Calculated properties

Q: What does RPBE on r2SCAN geometries give for Ga<sub>i</sub> migration in zirconium boride ZrB<sub>2</sub> (P6/mmm) (remark: not checked against measurements; a lower path may be missing)?
A: The barrier to long-range 3D migration is 4.57 eV.

Q: What does LAK with a full core hole on r2SCAN geometries give for an O atom (neighbours Zn at 1.94 Å (which has 4 O), Zn at 2.03 Å (4 O), Zn at 2.11 Å (4 O), In at 2.13 Å (6 O); 3.46 Å from the defect) at an O vacancy (charge +2; the missing O was bonded to 2 In and 2 Zn; nearest metals Zn at 2.1 Å, In at 2.2 Å, In at 2.3 Å, Zn at 2.5 Å and Ga at 2.7 Å) in amorphous InGaZnO4 (cooled at 3 K/ps) (1 eV broadening, energy scale calibrated to ZnO's measured peak) (remark: such values missed their lab check; a learned potential made the glass; includes a lasting rearrangement of the glass)?
A: The O K-edge absorption onset at a cross section of 0.25 Mb is 531.82 eV, the center of mass of the O K-edge XAS spectrum between 528 and 548 eV is 538.33 eV, the O K-edge NEXAFS peak position (1st of 3) is 533.7 eV, the position of the 2nd of 3 oxygen K-edge absorption peaks is 536.2 eV and the O K-edge XAS peak energy E<sub>peak</sub> (3rd of 3) is 543.0 eV.

Task: estimate the GGA-PBEsol result for rutile TiO2 with 2 Zn for Ti and 4 Sb for Ti in 12 formula units (lowest arrangement found, stress-free, space group Cmmm) (remark: not checked against measurements).
Answer: calculated E<sub>gap</sub> 1.61 eV

Q: What does HSE06 on r2SCAN+rVV10 geometries give for vacancy-compensated Ca-doped Pca2₁ Hf<sub>0.25</sub>Zr<sub>0.75</sub>O<sub>2</sub>, Ca on 3.12% of cation sites and vacancies on 1.56% of O sites (stress-free, one quasi-random Zr24Hf7CaO63 cell, uniform polarization reversal through the tetragonal structure)?
A: The calculated E<sub>gap</sub> (at the transition state) is 5.41 eV.

Task: estimate the r2SCAN+rVV10 result for the etch step F2(g) → F (on 1 O and 2 Ti) + F (on 1 Ti), with the surface's Ti-O parted (F2 breaking its F-F bond) on bare anatase TiO2(001) (1.28 nm² cell) (remark: not checked against measurements; the surface is metastable, as it has a lower form).
Answer: energy change from the separated reactants to the product -3.67 eV

Task: estimate the HSE06 hybrid DFT result for the C<sub>La</sub> defect in hexagonal La<sub>2</sub>O<sub>3</sub> (net spin 3 μB at charge +4 and 2 μB at charge +3, in a metastable form at charge +3) (remark: it has rearranged away from the named sites; the same atoms are lower as another defect; the spin is unsure; such values missed their lab check).
Answer: 1D effective phonon energy ħΩ, charge +4, +4/+3 CCD 21 meV, relaxation energy in charge state +3, from the equilibrium geometry of charge state +4 1.16 eV, Huang–Rhys factor in charge state +3, starting from the geometry of charge state +4 41, 1D effective phonon energy ħΩ, charge +3, +4/+3 CCD 24 meV and emission FWHM at 0 K for electron capture in charge state +4 0.45 eV

Task: estimate the rev-vdW-DF2//r2SCAN+rVV10 result for the reaction O-H* + O-B(OEt)2* → (O)2B(OEt)* + EtOH (later ligand exchange; following O-H* + B(OEt)3 → O-B(OEt)2* + EtOH; the grafted B is bonded to one O of the surface) on OH-terminated amorphous SiO<sub>2</sub> (4.1 OH nm⁻²) (1.45 nm² cell) (remark: r2SCAN+rVV10 missed its lab check on barriers; one patch of a glass that a learned potential made).
Answer: activation energy 0.91 eV, activation barrier for the reverse reaction, starting from the adsorbed products 0.25 eV and largest energy rise from any state to any later state along the reaction coordinate, including product desorption 1.03 eV

Q: What does r2SCAN meta-GGA give for the Be<sub>i</sub> defect in vanadium aluminum carbide V<sub>2</sub>AlC (P6<sub>3</sub>/mmc)?
A: The local magnetic moment on Be is 0 Bohr magnetons, the trace of the relaxation volume tensor is 6.4 Å³, the shortest beryllium-aluminum distance is 2.10 angstrom and the shortest beryllium-vanadium distance is 2.65 angstrom.

Task: estimate the DD-RSH-CAM result for the Na<sub>Hf</sub> defect in o-HfO<sub>2</sub> (Pca2<sub>1</sub>).
Answer: (1+/1-) charge transition level above the VBM 1.94 eV and (1+/1-) charge transition level below the CBM 5.18 eV

Task: estimate the PBEsol ΔSCF on HSE06 geometries result for an O atom (bonded to 2 Si at 1.64 to 1.65 Å with an angle of 134°; 2.5 Å from the defect's centre; 2.1 Å into the amorphous SiO2 from the interface) at an O vacancy (charge 0; 0.7 Å into the amorphous SiO2 from the interface) in a stack of SiO<sub>2</sub>/Si<sub>0.5</sub>Ge<sub>0.5</sub>(001) system with the in-plane lattice parameter fixed to that of Si (remark: atoms' shifts narrowly missed their lab check; one small model of the interface; the alloy is an ordered stand-in).
Answer: O 1s binding energy shift relative to the average inside the defect-free amorphous SiO<sub>2</sub> -0.57 eV, initial-state component of the O 1s binding-energy shift, referenced to the average peak position inside the pristine a-SiO<sub>2</sub> 0.13 eV and total minus initial-state O 1s BE shift, both measured from the mean line inside the amorphous SiO<sub>2</sub> with the defect absent -0.70 eV

Q: What does HSE06 on r2SCAN geometries give for a Ga atom (bonded to 4 O; 3.34 Å from the defect) at an O vacancy holding one H (charge -1; as H on metal; the missing O was bonded to 1 In and 3 Ga; nearest metals Ga at 1.4 Å, Ga at 2.0 Å, Ga at 2.3 Å, In at 3.1 Å and Ga at 3.3 Å) in amorphous In-Ga oxide (In:Ga = 1:2) (remark: such values missed their lab check; a learned potential made the glass; metals trap two of the electrons, and in HSE06 such forms are almost never as stable as charge +1)?
A: The ⁷¹Ga quadrupolar coupling constant C_Q is 21.9 MHz.

Task: estimate the PBEsol on HSE06 geometries result for the Nb<sub>Al</sub> defect in α-Al<sub>2</sub>O<sub>3</sub> (R-3c) (charge +1, spin 1/2, about C1 symmetry, nucleus: Al with 6 O at 1.85 to 1.98 Å, 3.59 Å from the atom with the most spin).
Answer: ²⁷Al quadrupolar coupling constant 1.66 MHz and Voronoi atomic spin population ρ 0.004 electrons

Q: What does RPBE//rev-vdW-DF2 give for the reaction Ni(PF3)* → Ni* + PF3* on Al-terminated NiAl(100) (remark: only an estimate, as no saddle converged)?
A: The activation energy from the adsorbed reactant is 1.18 eV.

Task: estimate the ωB97M-V/SMD//B3LYP-D4 with 12 explicit outer waters and a learned potential's vibrations result for the aqueous conversion of [CuI2(H2O)2]⁻ (tetrahedral, singlet) to [CuI2(H2O)]⁻ (trigonal planar, singlet) (balanced by liquid water) (remark: not checked against measurements; unsure by about 10 kJ/mol).
Answer: ΔG° at 25 °C 1.0 kJ mol⁻¹

Task: estimate the PBEsol at r2SCAN's lattice result for Sc<sub>Al</sub>-N<sub>i</sub> in aluminum nitride AlN (charge -1, Cs symmetry, local vibrational mode: the highest of 2).
Answer: harmonic wavenumber ν̃ 1116 cm⁻¹

Task: estimate the ωB97M-V/SMD//B3LYP-D4 result for Nb–O bond cleavage in NbO(OH)2-ONbO(OH)2 (a cluster model of Nb2O5) by F⁻ in aqueous solution (plus 3 explicit H2O, etchant conc. 1 M, route beginning with attachment of the incoming group to the metal) (remark: this method missed its lab check; no saddle was found, so a constrained structure stands in for it; includes the metal's uptake of water; the metal may hold too few waters; forms with a further bridge, which can be much lower, were left out).
Answer: G<sub>rel</sub>(TS2) at 25 °C (Nb–O bond rupture, isolated reactants = 0) -18.2 kJ mol⁻¹

Task: estimate the PBEsol ΔSCF on r2SCAN+rVV10 geometries result for a Hf atom (in C4H12HfN2; bonded to 2 N, and to N of the surface) of the adsorbed product of the step Hf(NMe2)3* → Hf(NMe2)2* + NMe2* (earlier: Hf(NMe2)4 dissociates at its bond to NMe2) on bare TiN (100) substrate (coverage 0.86 per nm²) (remark: not checked against measurements; the program warned about the relaxation's electronic state; the product may have lower forms; less sure for a transition metal in a compound).
Answer: ΔBE(Hf 4f7/2) + Φ(adsorbate-free surface), relative to Hf coordinated to 4 N in gaseous Hf(NMe2)4 -2.32 eV

Task: estimate the r2SCAN meta-GGA result for Rh2Si (Pnma) (Co2Si-type structure, axes b < a < c, in tension along [100], other stresses relaxed).
Answer: true stress at 1% tensile strain 0.85 GPa, true stress at 2.5% tensile strain 2.03 GPa, true stress at 5% tensile strain 3.66 GPa, true stress at 7.5% tensile strain 5.11 GPa, true stress at 10% tensile strain 6.67 GPa and true stress at 12.5% tensile strain 8.48 GPa

Task: estimate the r2SCAN with semicore states result for an O atom (bonded to 1 In and 2 Ga at 1.82 to 2.21 Å) (the 2nd highest in coupling of 3 such) in amorphous indium-gallium oxide (1:5 In:Ga) (defect-free, quenched sample 6) (remark: such values missed their lab check; a learned potential made the glass).
Answer: oxygen-17 quadrupolar coupling C_Q 6.01 MHz

Task: estimate the HSE06 hybrid DFT result for Zn<sub>In</sub>-Va<sub>In</sub> in bixbyite In<sub>2</sub>O<sub>3</sub> (Ia-3) (on the In site with 6 O neighbours at a mean 2.18 Å and the In site with 6 O neighbours at a mean 2.19 Å, net spin 3 μB at charge +1 and 2 μB at charge 0) (remark: the same atoms are lower as another defect; the spin is unsure).
Answer: offset ΔQ of the potential energy curve minima for charge states +1 and 0 2.90 amu^½ Å and maximum atomic displacement between charge states +1 and 0 0.16 angstrom

Task: estimate the DD-r2SCAN result for the Tc<sub>Ge</sub> defect in Ge (net spin 1 μB at charge 0 and 0 μB at charge -1) (remark: such values missed their lab check).
Answer: vertical emission energy for radiative capture of an electron by the defect in charge state 0 0.59 eV, vertical excitation energy from the defect level to the CBM, initial charge state -1 0.70 eV and vertical valence-band-to-defect transition energy, initial charge 0 0.12 eV

Q: What does DD-r2SCAN + one-dimensional multiphonon theory with HSE06 coupling give for Al<sub>Si</sub>-O<sub>N</sub> in beta-Si<sub>3</sub>N<sub>4</sub> (on the N site with 3 Si neighbours at a mean 1.73 Å, net spin 1 μB at charge -1 and 0 μB at charge -2) (remark: one charge is never the lowest (negative U); the pair isn't bound at some charges; such values missed their lab check badly, and real capture can be far faster)?
A: The direct multiphonon-emission cross section for conduction-band electron capture at 300 K, q = -1 is 2e-19 cm².

Q: What does RPBE on rescaled rev-vdW-DF2 geometries give for Hf_Mo defect at a depth of 2.3 Å in Mo/Si-terminated tetragonal MoSi<sub>2</sub>(110) (remark: the same calculation in rev-vdW-DF2 missed its lab check on pure metals)?
A: The E<sub>sub</sub> (Hf replacing Mo, solid Hf and Mo as references) is 0.92 eV and the impurity segregation energy, E(this site) − E(same site type 4.6 Å deep) is -0.14 eV.

Q: What does rev-vdW-DF2 give for acac/Rh(100) (1.82 nm² cell, acac: acetylacetonate)?
A: The Φ at 2.2 adsorbates per nm² is 4.20 eV, the average Bader charge per adsorbate at a coverage of 2.2 nm⁻² is -0.79 e, the Φ at 2.8 adsorbates per nm² is 4.17 eV, the average Bader charge per adsorbate at a coverage of 2.8 nm⁻² is -0.76 e, the Φ at 3.3 adsorbates per nm² is 3.45 eV and the average Bader charge per adsorbate at a coverage of 3.3 nm⁻² is -0.68 e.